Simulation summary

HSE run on monoclinic double perovskite Sr2ScNbO6, (010)-oriented surface, 11.4-Å-thick slab finished: surface energy = 1.21 J/m2
r²SCAN+SOC run on orthorhombic LaZn2GaGe [Imm2, No. 44], (010)-oriented surface, 4.3-Å-thick slab finished: surface energy = 1.03 J/m2
HISS run on orthorhombic Sc2Cu2Sn [Cmmm, No. 65], (110)-oriented surface, 11.8-Å-thick slab (remark: doubtful: it includes the strain energy of another functional's geometry) finished: surface energy = 1.52 J/m2
GGA-PBEsol run on BaNiGe2 [R-3m], (11-20) surface, 4.1 Å film finished: surface energy = 0.88 J/m2
PET-OMat-S (machine-learned potential) run on orthorhombic YPdAl, (001)-oriented surface, 7.7-Å-thick slab finished: surface energy = 1.26 J/m2
optB88-vdW run on monoclinic Ti4C2O [C2/m, No. 12], (001)-oriented surface, 9.2-Å-thick slab (remark: doubtful: it includes the strain energy of another functional's geometry) finished: surface energy = 2.44 J/m2
GGA-PBEsol run on Sr2MgSb2 [Cmc21], (100) surface, 4.7 Å film finished: surface energy = 0.72 J/m2
r²SCAN run on orthorhombic CrMnSb2O8 [Cmmm, No. 65], (100)-oriented surface, 9.6-Å-thick slab (remark: not the ground state) finished: surface energy = 1.74 J/m2
SevenNet-l3i5 (machine-learned potential) run on GdPdIn [P-62m], (10-10) surface, 19.7 Å film finished: surface energy = 0.88 J/m2
r²SCAN run on orthorhombic PtAl3 [Pnma, No. 62], (100)-oriented surface, 13.7-Å-thick slab finished: surface energy = 1.61 J/m2
MACE-MPA-0 (machine-learned potential) run on tetragonal Ir5Rh4 [I4/mmm, No. 139], (001)-oriented surface, 7.6-Å-thick slab finished: surface energy = 2.65 J/m2
DFT-LDA run on rhombohedral Sr4S3 [R-3m, No. 166], (10-11)-oriented surface, 10.9-Å-thick slab (remark: doubtful: it includes the strain energy of another functional's geometry) finished: surface energy = 0.89 J/m2
GGA-PBEsol run on BaCaLa [P4/nmm], (100) surface, 3.9 Å film (remark: doubtful: a label or description may not fit the structure that was computed) finished: surface energy = 0.53 J/m2
mBEEF run on monoclinic TiCo2NiSi2 [P21/m, No. 11], (010)-oriented surface, 7.3-Å-thick slab (remark: doubtful: it includes the strain energy of another functional's geometry) finished: surface energy = 2.51 J/m2
r²SCAN run on rhombohedral SrZrPI [R3m, No. 160], (11-20)-oriented surface, 6.0-Å-thick slab finished: surface energy = 0.61 J/m2
r²SCAN+rVV10 run on trigonal CoNi2Cu2 [P-3m1, No. 164], (10-10)-oriented surface, 8.6-Å-thick slab (remark: doubtful: it includes the strain energy of another functional's geometry) finished: surface energy = 2.62 J/m2
PET-OMat-S (machine-learned potential) run on tetragonal ScRuIn [I4mm, No. 107], (110)-oriented surface, 7.1-Å-thick slab finished: surface energy = 1.24 J/m2
vdW-DF3-opt2 run on orthorhombic AlBiO4 [Cmmm, No. 65], (100)-oriented surface, 13.0-Å-thick slab (remark: doubtful: it includes the strain energy of another functional's geometry) finished: surface energy = 1.53 J/m2
SevenNet-0 (machine-learned potential) run on tetragonal ScNiAlN [P4/nmm, No. 129], (100)-oriented surface, 9.9-Å-thick slab finished: surface energy = 1.40 J/m2
HSE run on cubic SrAgBi [F-43m, No. 216], (110)-oriented surface, 7.5-Å-thick slab (remark: doubtful: it includes the strain energy of another functional's geometry) finished: surface energy = 0.48 J/m2
HSE run on Fe2Ni7 [P-31m], (0001) surface, 18.1 Å film (remark: doubtful: it includes the strain energy of another functional's geometry) finished: surface energy = 1.67 J/m2
GGA-PBEsol run on ZrPt4Pd [Cmcm], (010) surface, 17.8 Å film finished: surface energy = 2.48 J/m2
HSE run on orthorhombic RbAuCdS2 [Pcca, No. 54], (001)-oriented surface, 3.5-Å-thick slab finished: surface energy = 0.25 J/m2
HSE run on Rh2Ni [Pmmn], (001) surface, 15.5 Å film (remark: doubtful: it includes the strain energy of another functional's geometry) finished: surface energy = 1.73 J/m2